## trigonal TiSiC2 (P3m1), uniaxial [0001] strain of -3%, laterally clamped
DFT-HSE06 results
calculated band gap: 1.7 eV

## hexagonal Ca2NI (P6_3/mmc), +2% biaxial strain parallel to (10-10)
DFT-r2SCAN results
atomic volume: 23 Å³ per atom

## 4H-gallium selenide, uniaxial [1-100] strain of +2%, laterally clamped
PET-OMat-S+D3(BJ) (machine-learned potential) results
remark: without LO-TO splitting
top zone-centre optical mode: 296 cm^-1
lab value: unstrained GaSe (ε, P-6m2): highest zone-centre phonon 308 cm⁻¹ (298 K, A1' mode, Raman)

## monoclinic AlScCs2Te4 (C2)
DFT-r2SCAN results
remark: without LO-TO splitting
top zone-centre optical mode: 339 cm^-1

## orthorhombic Cu3SbTe2S2 (Cmm2)
HISS results
density of states within about 0.4 eV of the Fermi energy: 0.105 states/eV per atom
ω_max(Γ) of the simulation cell: 314.6 cm^-1

## Ge2Nb2O7 (C2/m)
DD-r2SCANH+SOC results
calculated band gap: 2.7 eV

## monoclinic Ta2Mg2O7 (C2/m)
PET-OMAD-S (machine-learned potential) results
remark: without LO-TO splitting
top zone-centre optical mode: 945 cm^-1

## rhombohedral ScAsO3 (R3m)
r2SCAN+D3(BJ)-ATM results
static relative permittivity: 9

## monoclinic In10PN (P2/m)
PET-OMAD-S (machine-learned potential) results
formation energy from the elements: 0.1 eV per atom

## tetragonal ordered Si0.875Sn0.125 (I-42m)
PET-OMAD-S (machine-learned potential) results
remark: without LO-TO splitting
top zone-centre optical mode: 494 cm^-1

## hexagonal InKO2 (P6_3/mmc), +1% biaxial strain parallel to (11-20)
DFT-PBEsol results
E(ε) − E(0): 1.606 meV atom⁻¹
half-trace of the in-plane stress tensor (compression negative): 1.768 GPa

## Fr6O2IBr (P-6m2)
DFT-r2SCAN results
calculated direct band gap: 1.730 eV